Calculated properties

* monoclinic ZrO2 (space group P21/c), C on O's site next to Y on Zr's site, charge 0, spin 1/2, on the O site with 3 Zr at a mean 2.09 Å, about C1 symmetry, nucleus: Zr with 6 O at 2.09 to 2.31 Å and 1 C at 2.25 Å, 2.25 Å from the atom with the most spin: r²SCAN on HSE06 geometries (remark: the isotropic part lacks core polarization; in a test radical the isotropic part was over 25% off the all-electron value) axial ⁹¹Zr hyperfine coupling b (A∥ = a + 2b) -1.25 MHz
* ordered Hf0.5Zr0.5O2 (space group #7), Y-for-Zr substitution neighboring the O vacancy (Y_Zr–V_O), polar orthorhombic phase, Hf and Zr in alternate (001) planes, charge +2, spin 1/2, on the O site with 1 Hf and 2 Zr at a mean 2.11 Å, about C1 symmetry, nucleus: Zr with 7 O at 2.02 to 2.27 Å, 3.07 Å from the atom with the most spin: r²SCAN on HSE06 geometries (remark: the isotropic part lacks core polarization; in a test radical the isotropic part was over 25% off the all-electron value) axial ⁹¹Zr hyperfine coupling b (A∥ = a + 2b) -0.37 MHz
* ZrSiO4 (space group #141), P-for-Si substitution neighboring the Zr vacancy (P_Si–V_Zr), charge 0, spin 1/2, about C1 symmetry, nucleus: Zr with 8 O at 1.97 to 2.38 Å, 2.38 Å from the atom with the most spin: DD-PBE0 on HSE06 geometries (remark: this charge is never the stable one; the isotropic part lacks core polarization) axial ⁹¹Zr hyperfine coupling b (A∥ = a + 2b) 0.32 MHz